First-principles data

We ran MACE-MPA-0 (machine-learned potential) on NiAs-type NiBi (+1.6% biaxial strain in the (11-20) plane, other dimensions held) and found that its energy relative to the unstrained structure is 5.898 meV atom⁻¹ and its ⟨σ_∥⟩ (tension positive) is 2.856 GPa. We ran WC on HfZrSi2O8 in Pmm2 (at 7.5 GPa) and found that its theoretical minimum direct energy gap is 2.406 eV.